First-principles data

Compound; Space group; Method; Result
Ni3Fe2Te2O12; R3; r2SCAN; formation energy with respect to competing phases 43 meV/atom
RbFeTe2; F222, orthorhombic; r2SCAN+rVV10; formation energy with respect to competing phases 31 meV/atom
CsCuS; Cmcm, orthorhombic; r2SCAN+rVV10; formation energy with respect to competing phases 46 meV/atom
Mn4VO5; C2/m, monoclinic; r2SCAN+U; formation energy with respect to competing phases 31 meV/atom
NaCuVF6; Pc; r2SCAN; formation energy with respect to competing phases 14 meV/atom
MnIn2GaO6; P-6m2, hexagonal; r2SCAN; "formation energy with respect to competing phases 24 meV/atom; DOS(E_F) 0.03 per eV per atom"
Mn4AsCl5; P-1, triclinic; r2SCAN+U+rVV10; formation energy with respect to competing phases 49 meV/atom
Zr2Tl3Ge2Te2; I4/mmm, tetragonal; r2SCAN; formation energy with respect to competing phases 38 meV/atom
Cs2Ti2O5; R32; r2SCAN; formation energy with respect to competing phases 30 meV/atom
(C3NSCl3)2(Cl2); P-1; r2SCAN+D4; formation energy with respect to competing phases 180 meV/atom
Na2Pd2Sn; P-3m1, trigonal; r2SCAN; "formation energy with respect to competing phases 30 meV/atom; DOS(E_F) 0.30 per eV per atom"
NaYCu2O4; P4/mmm, tetragonal; r2SCAN+rVV10; formation energy with respect to competing phases 19 meV/atom
Mn3RhAl4; Im-3m, cubic; r2SCAN; "formation energy with respect to competing phases 60 meV/atom; DOS(E_F) 0.45 per eV per atom"
MnH3P2O8; P-1; r2SCAN+U+rVV10; formation energy with respect to competing phases 61 meV/atom
K3AgAu2Bi2; C2/m, monoclinic; r2SCAN+rVV10; formation energy with respect to competing phases 3 meV/atom
Li3V2O5; P2_1/m, monoclinic; r2SCAN+U; formation energy with respect to competing phases 14 meV/atom